Formula & Case & Method & Remark & log10[k(250 °C)/s⁻¹] for the adsorbed precursor state reacting \\
\hline
amorphous Si3N4 with surface densities of 4.3 NH2 and 4.3 NH per nm² & reaction N-H* + Ru(tmm)(CO)3 → N-Ru(CO)3(tmm·H)* (Ru(tmm)(CO)3 = tricarbonyl(trimethylenemethane)ruthenium) at a full inhibitor layer of 2,2,6,6-tetramethyl-3,5-heptanedione (enol) (bound by Hthd + NH2* → C11H19O2* + NH3; 1.7 per nm²), surface cell area 1.16 nm², p = 10 Pa & transition-state theory on ωB97M-V//r2SCAN+rVV10 & not checked against measurements; from a constrained structure, not a true saddle; its edge-sharing tetrahedra may be unusually reactive; one patch of a glass that a learned potential made; the slab has a lower form; with estimated vibrations & -28.1 \\
amorphous SiO2 with 4.1 OH/nm² & reaction [C7H17NO2Si]H* + HfCl4 → [C7H17NO2Si]HfCl3* + HCl at a full inhibitor layer of (3-aminopropyl)triethoxysilane (bound by APTES + H* → SiC7H18NO2* + C2H6O; 1.4 per nm²), surface cell area 1.45 nm², p = 10 Pa & transition-state theory on optB88-vdW//r2SCAN+rVV10 & not checked against measurements; from a constrained structure, not a true saddle; one patch of a glass that a learned potential made; the products lie above the transition state; the slab has a lower form; with estimated vibrations & 3.0 \\
amorphous HfO2 (6.7 OH/nm²) after dissociative adsorption of MoF6 to MoF5* and F* (one surface O transferred to Mo in the relaxed product) & reaction MoOF5* + H2 → MoHF5(OH)*, surface cell area 1.19 nm², p = 10 Pa & transition-state theory on rev-vdW-DF2//r2SCAN+rVV10 & not checked against measurements; one patch of a glass that a learned potential made; the precursor's own reaction is doubtful; with estimated vibrations & -7.4 \\
clean Ru(0001) & reaction HfCl4 → HfCl3* + Cl* at a full inhibitor layer of acetic acid (bound by AcOH → C2H3O2* + ½ H2; 7.6 per nm²), less one molecule per cell,, surface cell area 1.57 nm², p = 10 Pa & transition-state theory on rev-vdW-DF2//r2SCAN+rVV10 & not checked against measurements; the inhibitors move aside, over an unknown barrier; with estimated vibrations & 4.9 \\